DFT results

| Compound | Space group | Case | Theory | Bond distance r_Ta–N (bond with the largest elongation, shear strain 16.4%) [angstrom] | Bond distance r_Ta–N (bond with the largest elongation, shear strain 17.5%) [angstrom] | Bond distance r_Ta–N (bond with the largest elongation, shear strain 19.2%) [angstrom] | Bond distance r_Ta–N (bond with the largest elongation, shear strain 21%) [angstrom] |
|---|---|---|---|---|---|---|---|
| hexagonal tantalum nitride | P-6m2, hexagonal | isostructural with WC, [1-100] shear on (0001), isotropic pressure held at 8 GPa, remaining stresses relaxed, stress and strain in excess of their hydrostatic values | r2SCAN | 2.526 | 2.567 | 2.627 | 2.689 |